| Formula | Case | Functional | Remark | BE(Co 2p3/2) relative to the Fermi edge with single-line experimental calibration [eV] |
|---|---|---|---|---|
| bare Co(0001) slab | surface Co atom (bonded to H and 9 Co; level with the adsorbate-free surface's top heavy atom; one of 2 alike) beside the adsorbed product of the step OMe* → H2C=O* + H* (earlier: OMe is adsorbed alone), coverage = 1.19/nm2 | PBEsol ΔSCF on r2SCAN+rVV10 geometries | its calibration, in a metal, may not carry over; the product may have lower forms; about the mean of a spin-split line | 778.15 |
| adsorbate-free (111) surface of CoSi2 with Si/Co/Si as its top three atomic layers | surface Co atom (bonded to 7 Si, and to I of the adsorbate; 0.6 Å below the adsorbate-free surface's top heavy atom) beside reacted TiI4 (split into I3Ti (on Co and Si) and I (on Co and Si)), coverage = 0.91/nm2 | r2SCAN ΔSCF on r2SCAN+rVV10 geometries | its lab check passed, but had no case like this; its calibration, in a metal, may not carry over; other products may be lower | 778.35 |
| clean, distorted cubic TaN(100) surface | Co atom (bonded to 5 C; one of 2 alike) of intact adsorbed dicobalt hexacarbonyl tert-butylacetylene, coverage = 0.65/nm2 | r2SCAN ΔSCF on r2SCAN+rVV10 geometries | its lab check passed, but had no case like this; the thin slab distorts; the surface is metastable, as it has a lower form; a lower magnetic state wasn't used; partly dissociated, with a bond stretched by over 18%; the slab is probably too thin, so it may be 0.4 eV off; its calibration, in a metal, may not carry over; less sure for a transition metal in a compound | 779.98 |
| bare W(110) slab | Co atom (bonded to 7 C, and to W of the surface) of intact adsorbed CoCp(CO)2, coverage = 0.88/nm2 | RPBE ΔSCF on r2SCAN+rVV10 geometries | its lab check passed, but had no case like this; its calibration, in a metal, may not carry over; at best metastable, as a reacted form is lower; less sure for a transition metal in a compound | 779.27 |